First-principles data

Crystal	Space group	Method	Remark	Result
C8H12CuN2O8S2	P2_1/c	hybrid DFT (HSE06)	-	calculated lowest direct bandgap 4.40 eV
C12H18Fe3N4O18	P-1	hybrid DFT (HSE06)	-	calculated lowest direct bandgap 1.56 eV
OsNaO2F2	P2_1/c	DFT (r2SCAN)	-	calculated lowest direct bandgap 0.89 eV; calculated energy gap including spin-orbit interaction 0.49 eV
CuLiGeS3	P2_1/m	hybrid DFT (HSE06)	-	calculated lowest direct bandgap 1.12 eV; calculated energy gap including spin-orbit interaction 1.12 eV
C9H7NS	P212121	r2SCAN+rVV10	-	calculated lowest direct bandgap 3.07 eV
Cr3NdCs3O12	C2/c	hybrid DFT (HSE06)	4f levels left out	calculated lowest direct bandgap 4.03 eV
Ca8As5H	I-4	hybrid DFT (HSE06)	-	calculated lowest direct bandgap 2.26 eV; calculated energy gap including spin-orbit interaction 1.90 eV
BrF4·2HF	Pc	r2SCAN+rVV10	-	calculated lowest direct bandgap 1.44 eV